DFT results

Formula & Case & Functional & Remark & QCC C_Q for Zn-67 [MHz] & Quadrupolar asymmetry \\
\hline
reduced-density amorphous InGaZnO$_{4}$ (ρ = 5.24 g cm⁻³) & Zn atom (bonded to 4 O; 3.07 Å from the defect) at an O vacancy (charge 0; the missing O was bonded to 2 Ga and 1 Zn; nearest metals Ga at 1.5 Å, Ga at 1.6 Å, Zn at 1.9 Å, Zn at 3.1 Å and Ga at 3.7 Å) & DFT-r2SCAN & such values missed their lab check; a learned potential made the glass & 29.0 & 0.80 \\